Calculated properties

Cs4CdGa12Bi6P4 [#217] by r2SCAN => volume 26.9 Å³/atom
KGdS2 [#166], gap: HSE06, wavelength: 193, period: 100, width: 30, height: 150 by r²SCAN with the gap of HSE06, with independent particles => film's refractive index n at 193 nm 2.36, film's extinction coefficient k at 193 nm 0.89